DFT results

bismuth ruthenium oxide (BiRuO₃) (R3c, No. 161), under biaxial strain of -1.2% in the (0001) plane / PET-OMAD-S (machine-learned potential) / ΔE vs. the undeformed cell: 3.642 meV per atom / ⟨σ∥⟩ (tension positive): -4.137 GPa
Co3NiGe4 (R3), +1.6% biaxial strain in the (0001) plane / PET-OMAD-S (machine-learned potential) / ΔE vs. the undeformed cell: 5.461 meV per atom / ⟨σ∥⟩ (tension positive): 4.428 GPa